{"formula": "TiNa₂OS₂", "sg": "P2₁/c", "xc": "GW (G0W0 from r2SCAN)", "computed bandgap energy [eV]": 4.5}
{"formula": "CdZnAs4", "sg": "F222", "case": "temperature: 300", "xc": "Boltzmann equation in r2SCAN+rVV10", "directionally averaged lattice thermal conductivity κL at 300 K from the r2SCAN phonon BTE [W m⁻¹ K⁻¹]": 3.76, "κ_lat along the lowest-conductivity axis (T = 300 K, r2SCAN+rVV10) [W m⁻¹ K⁻¹]": 3.06, "lattice thermal conductivity anisotropy κ_max/κ_min at 300 K (dispersion-corrected r2SCAN)": 1.6, "average frequency-normalised phonon broadening at 300 K from r2SCAN including dispersion interactions [%]": 2.0, "coherence fraction κC/(κP + κC) at 300 K from r2SCAN BTE calculations [%]": 2.59}
{"formula": "SnBi3", "sg": "Im-3m", "xc": "r2SCAN+rVV10", "K0 [GPa]": 54}
{"formula": "Sr3TiV2O9", "sg": "P-3m1", "xc": "r2SCAN", "remark": "the magnetic order is undecided", "total magnetic moment per atom [μB per atom]": 0.0}
{"formula": "TmHO", "sg": "F-43m", "case": "temperature: 300", "xc": "HSE06", "κph at 300 K along the most thermally conductive direction, from the BTE at the HSE06 level [W m⁻¹ K⁻¹]": 32.94, "Tr(κL)/3 of the isotope-pure crystal at 300 K from the phonon Boltzmann equation with HSE06 [W m⁻¹ K⁻¹]": 32.96, "4-phonon scattering normalised by total scattering for heat-transporting modes at 300 K (phonon Boltzmann equation, HSE06 hybrid DFT) [%]": 7.8, "thermal-conductivity-weighted median phonon mean free path at 300 K from HSE06 BTE calculations [nm]": 98.6, "BTE-calculated a-axis lattice thermal conductivity κL at T = 300 K at the HSE06 level [W m⁻¹ K⁻¹]": 32.94, "lattice contribution to the thermal conductivity along b at 300 K (Boltzmann transport, HSE06 hybrid functional) [W m⁻¹ K⁻¹]": 32.94}
{"formula": "TlTbTe2", "sg": "R-3m", "xc": "PBEsol, with the gap widened to HSE06's", "remark": "4f levels left out", "electronic part of the relative permittivity after widening the bandgap to that of HSE06": 9.3, "ε_static (Eg widened to the HSE06 value)": 23.7}
{"formula": "C₂O₂F₆", "sg": "C2", "xc": "r2SCAN+rVV10", "K0 [GPa]": 9}
{"formula": "sulvanite Cu3NbTe4", "sg": "P-43m", "case": "temperature: 300", "xc": "r2SCAN", "lattice thermal conductivity along the c axis at 300 K (BTE, r2SCAN) [W m⁻¹ K⁻¹]": 5.05}
{"formula": "Lu₃Pb₂Li₃Te₈", "sg": "R3̄m", "xc": "Meep, on r2SCAN+rVV10 with the gap of HSE06", "248 nm extinction ratio as a wire-grid polarizer [dB]": 38.0, "wire-grid transmittance T at λ = 248 nm [%]": 43}
{"formula": "platinum(IV) sulfate", "sg": "P3̄", "xc": "optB86b-vdW", "cell volume per atom [Å³ per atom]": 13}
{"formula": "Pt₇ScCa₂P₃", "sg": "I4̄m2", "xc": "r2SCAN", "total magnetic moment per atom [μB per atom]": 0.0}
{"formula": "InO₄N", "sg": "R3̄", "xc": "r2SCAN+rVV10", "total magnetic moment per atom [μB per atom]": 0.0}
{"formula": "Ta₃SrO₈", "sg": "Cmmm", "xc": "r2SCAN, from the optical spectrum", "plasma frequency of the conduction electrons [eV]": 2.71}
{"formula": "cubic CdO2", "sg": "Pa-3", "xc": "PBEsol", "ΔEf [eV atom⁻¹]": -0.6}
{"formula": "Be₂PoSe", "sg": "I4̄2d", "case": "temperature: 300", "xc": "r2SCAN", "lattice thermal conductivity along the c axis at 300 K (BTE, r2SCAN) [W m⁻¹ K⁻¹]": 27.41, "r2SCAN isotope effect P = (κ_pure − κ_nat)/κ_nat on the lattice thermal conductivity at 300 K [%]": 9.9}
{"formula": "AuLaBa₂O₆", "sg": "R3̄", "xc": "r2SCAN", "D_calc [g/cm³]": 7.39, "energy relative to competing phases [meV atom⁻¹]": 12, "cohesion energy [eV atom⁻¹]": 5.11}
{"formula": "zircon-type yttrium orthovanadate", "xc": "r2SCAN+rVV10", "shear modulus [GPa]": 53, "E-modulus [GPa]": 142, "experiment": "Young's modulus = 133 GPa"}
{"formula": "Zn₂Mg₂SrBaP₄", "sg": "P2₁/m", "xc": "HSE06", "computed minimum vertical gap between the valence and conduction bands [eV]": 1.48}
{"formula": "Th₃YC₂As₂", "sg": "R3̄m", "case": "spin-orbit: if heavy", "xc": "the Boltzmann equation for a metal (on r2SCAN's electron-phonon coupling, with PBEsol's spin-orbit correction)", "phonon-limited electrical resistivity at 300 K [μΩ·cm]": 116.96, "r2SCAN electron-phonon resistivity at 300 K in the lowest-resistivity direction, including any SOC correction [μΩ·cm]": 83.97, "ρ_max/ρ_min over directions (r2SCAN, SOC-corrected where applicable)": 6.50, "electron MFP at 300 K [nm]": 3.3, "τ_Drude (300 K, r2SCAN, SOC-corrected where applicable) [fs]": 6.4, "line resistivity at 8 nm linewidth and 300 K (square cross-section, r2SCAN with any spin-orbit coupling correction) [μΩ·cm]": 108.6}
{"formula": "Re₂U₂C₃", "sg": "C2/m", "xc": "r2SCAN", "largest atomic magnetic moment [μB]": 1.43, "net magnetization [T]": 0.00, "spin polarization ratio at the Fermi energy (absolute value) [%]": 0.00, "min(E_non-FM) − EFM [meV per magnetic atom]": -35}
{"formula": "CuLaSbO", "sg": "P4/nmm", "case": "(114) slab", "xc": "r2SCAN+rVV10", "γ_surf [J m-2]": 1.0}
{"formula": "GaZn₂Pt₄", "sg": "Immm", "xc": "optB86b-vdW", "D_calc [g/cm³]": 15.83, "DOS at the Fermi level [per eV per atom]": 0.37}
{"formula": "Nb₄Ta₉O₁₀", "sg": "P4/mmm", "xc": "r2SCAN, with independent particles", "k_film(193 nm)": 2.01, "refractive index n of the film at 193 nm": 1.69, "layer thickness d (OD = 3, λ = 193 nm) [nm]": 53}
{"formula": "Zr₄HfThGe₂O₁₆", "sg": "P2", "xc": "r2SCAN", "D_calc [g/cm³]": 7.03, "energy relative to competing phases [meV atom⁻¹]": 29, "cohesion energy [eV atom⁻¹]": 6.98}
{"formula": "CrFeSr₂AsO₃", "sg": "P4/nmm", "xc": "r2SCAN with the gap of HSE06, with independent particles", "k_film(248 nm)": 0.98, "refractive index n of the film at 248 nm": 2.19}
{"formula": "AlGePN4", "sg": "I212121", "case": "temperature: 300", "xc": "HSE06", "HSE06 lattice thermal conductivity κ_lat in the c direction at 300 K from the phonon Boltzmann equation [W m⁻¹ K⁻¹]": 76.25}
{"formula": "ZnAg₂SiTe₄", "sg": "I4̄2m", "case": "(001) slab", "xc": "r2SCAN", "remark": "may be polar", "γ_surf [J m-2]": 0.8}
{"formula": "Y₉Ba₂P₈", "sg": "P3̄m1", "xc": "r2SCAN+rVV10", "computed bandgap energy [eV]": 0.0}
{"formula": "ScMgNaSe₃", "sg": "R3m", "case": "(0001) slab", "xc": "r2SCAN", "γ_surf [J m-2]": 0.6}
{"formula": "Be₂ZnO₃", "sg": "I4̄m2", "xc": "r2SCAN", "high-frequency dielectric constant ε∞ (r2SCAN)": 3.37}
{"formula": "CsRh5S8", "sg": "C2/m", "case": "temperature: 600, bands: hse06, carriers: holes, doping: 19", "xc": "AMSET without the carriers' screening of phonons (r2SCAN's bands fitted to HSE06's, with spin-orbit coupling)", "μh (AMSET, 600 K) [cm2/V·s]": 10, "μh (AMSET, 600 K, second-best axis) [cm2/V·s]": 7, "fraction of hole scattering due to polar phonons in the pure crystal at 600 K [%]": 94, "intrinsic hole–polar-phonon scattering rate at 600 K [per ps]": 110.7, "μh (p = 10¹⁹ cm⁻³, 600 K, AMSET) [cm2/V·s]": 9, "electrical conductivity σ computed with AMSET for 10¹⁹ cm⁻³ hole doping at 600 K [S/cm]": 15}
{"formula": "Cu₃GeTaNb₂O₁₁", "sg": "C2/c", "case": "temperature: 300", "xc": "Boltzmann equation in the hybrid HSE06", "average κL at 300 K (HSE06, BTE) [W m⁻¹ K⁻¹]": 3.76, "average phonon linewidth as a percentage of frequency at 300 K from a BTE calculation at the HSE06 level [%]": 1.99, "ratio of coherences' conductivity κC to total lattice thermal conductivity at 300 K (Boltzmann equation, HSE06) [%]": 17.74}